monoclinic HfO2 [P21/c], Ba on Hf's site next to Ti on Hf's site, charge -3, spin 1/2, about C1 symmetry, nucleus: Hf with 7 O at 2.06 to 2.21 Å, 3.2 Å from the atom with the most spin / DD-PBE0 on HSE06 geometries (remark: hardly checked against measurements for such a metal; the isotropic part lacks core polarization) / isotropic component of the ¹⁷⁷Hf hyperfine tensor: 16.8 MHz / dipolar ¹⁷⁷Hf hyperfine coupling constant T (A∥ = a_iso + 2T): 0.30 MHz
HfZrO4 [Pc], Si on Hf's site next to Ta on Hf's site, polar orthorhombic phase, Hf and Zr in alternate (001) planes, charge 0, spin 1/2, about C1 symmetry, nucleus: Hf with 7 O at 2.03 to 2.29 Å, 3.74 Å from the atom with the most spin / PBEsol on HSE06 geometries (remark: hardly checked against measurements for such a metal; this charge is never the stable one; the isotropic part lacks core polarization) / isotropic component of the ¹⁷⁷Hf hyperfine tensor: 1.49 MHz / dipolar ¹⁷⁷Hf hyperfine coupling constant T (A∥ = a_iso + 2T): 0.54 MHz
hafnium orthosilicate (HfSiO4) [I41/amd, no. 141], Sn at the Hf position, charge -1, spin 1/2, about D2d symmetry, nucleus: Hf with 8 O at 2.08 to 2.27 Å, 6.59 Å from the atom with the most spin, mean of 4 alike / HSE06 (remark: this charge is never the stable one; the isotropic part lacks core polarization) / isotropic component of the ¹⁷⁷Hf hyperfine tensor: 2.90 MHz / dipolar ¹⁷⁷Hf hyperfine coupling constant T (A∥ = a_iso + 2T): 0.16 MHz
monoclinic gallium(III) oxide, complex formed by Hf at the Ga position and a Ga vacancy defect, charge 0, spin 1, on the Ga site with 4 O at a mean 1.84 Å and the Ga site with 4 O at a mean 1.84 Å, about C2h symmetry, nucleus: Hf with 6 O at 2.06 Å, part of the defect, 3.68 Å from the atom with the most spin / HSE06 (remark: the isotropic part lacks core polarization) / isotropic component of the ¹⁷⁷Hf hyperfine tensor: -0.46 MHz / dipolar ¹⁷⁷Hf hyperfine coupling constant T (A∥ = a_iso + 2T): 0.06 MHz